At the r²SCAN with spin–orbit coupling level, CrTi3S6 (P-31c) shows an orbital moment μL of Cr for spins parallel to the c axis of -0.015 Bohr magnetons and an orbital magnetic moment of chromium with spins along [1 1̄ 0] of -0.013 Bohr magnetons. According to r²SCAN with spin–orbit coupling, Pt₂CrAl (I4/mmm) has an orbital moment μL of Cr for spins parallel to the c axis of 0.050 Bohr magnetons, an orbital moment μL of Al for spins parallel to the c axis of -0.005 Bohr magnetons, a μ_orb of Cr (spins ∥ a) of 0.016 Bohr magnetons and a μ_orb of Al (spins ∥ a) of -0.001 Bohr magnetons.